Calculated properties

compound & symmetry & method & remark & result \\
\hline
CsCu$_3$Er$_2$S$_5$ & No. 63 & HSEsol & 4f levels left out & computed band gap 2.5 eV \\
BaO$_6$W$_2$ & No. 12 & r2SCAN+U & - & shear modulus G 32 GPa; elastic modulus 87 GPa \\
BaMg$_2$O$_3$ & No. 36 & HSE06 & - & atomic volume 15 Å^3/atom \\
Ag$_2$CdSSe$_3$Si & No. 31 & a search for other structures (r2SCAN, from learned potentials' guesses) & - & energy above this phase of the most stable alternative polymorph from a structure search -4 meV atom⁻¹ \\